First-principles data

formula, symmetry, case, functional, remark, result
hafnium tantalum tungsten silicide HfTaW2Si2, Fmm2, -, r2SCAN+SOC, -, DOS within ~0.4 eV of EF 0.599 states/eV per atom
calcium gold bismuth selenide CaAuBiSe3, P21/m, "(010) surface plane, 8.1 Å film", HSEsol, -, electron affinity χ 3.74 eV
vanadium molybdenum tantalum sulfide VMo2TaS8, Pmm2, "neutral molybdenum vacancy (Vac_Mo) (site 1 of 2), 24-atom cell, from the pure elements", PET-OMat-S (machine-learned potential), doubtful: it includes the strain energy of another functional's geometry, defect formation energy 4.99 eV
V-Ir-Pt compound V5Ir4Pt, P4/mmm, -, DFT (r2SCAN), -, V/N 13.7 Å3/atom
SrRuTeO6, P312, -, SevenNet-l3i5 (machine-learned potential), -, V/N 14.7 Å3/atom
Hf-Co-Al compound HfCo3Al2, P-3m1, "neutral hafnium antisite on the aluminum site (Hf_Al) (next to 3 Al, 8 Co and 3 Hf), 36-atom cell, from the pure elements", hybrid DFT (HSE06), doubtful: it includes the strain energy of another functional's geometry, defect formation energy 0.43 eV
beryllium zinc telluride BeZnTe2, Cm, -, DD-RSH-CAM, -, calculated max. energy gap near EF 2.930 eV; calculated energy separation between the highest filled and lowest empty states 2.930 eV
Y4C2Te, -, "(11-20) film, about 7 Å thick (on the ordered crystal's own axes), with S for the outermost Te", DFT-PBEsol, -, calculated VBM–CBM gap 0.00 eV
magnesium lead selenide MgPbSe2, C2/m, "bromine incorporated on the selenium sublattice (Br_Se) (next to 3 Mg and 3 Pb), 1 in 16", hybrid DFT (HSE06), -, calculated max. energy gap near EF 1.147 eV; calculated energy separation between the highest filled and lowest empty states 0.000 eV
IrPt2Sn4, R-3m, -, DFT-PBEsol, -, elastic tensor component C33 220.8 GPa; elastic tensor component C44 50.76 GPa; VRH Poisson's ratio 0.352; vL (polycrystal) 3.959 km/s; shear sound speed (polycrystalline) 1.891 km/s; θD from elastic constants 230.4 K
L12-ordered Au3Cu, -, "cadmium incorporated on the gold sublattice (Cd_Au), 1 in 24", DFT (r2SCAN), -, DOS within ~0.4 eV of EF 0.288 states/eV per atom
Co6Cu, C2/m, "(001) surface, 7.3 Å film", PBEsol+SOC, -, surface formation energy 2.98 J m-2
CdInPS, R3m, "gold incorporated on the cadmium sublattice (Au_Cd), 1 in 7", hybrid DFT (HSE06), -, calculated max. energy gap near EF 1.385 eV; calculated energy separation between the highest filled and lowest empty states 0.000 eV
Tl5Cl3Br2, C2/m, "(010) surface plane, 4.4 Å film", vdW-DF2, -, calculated VBM–CBM gap 3.25 eV
lead cadmium tin telluride PbCdSn2Te4, C2/m, "(010) surface plane, 4.4 Å film", rev-vdW-DF2, doubtful: it includes the strain energy of another functional's geometry, surface formation energy 0.26 J m-2
lanthanum yttrium oxide La5YO9, P31m, -, DFT (r2SCAN), -, lattice parameter a 6.738 Å; unit cell dimension c 6.066 Å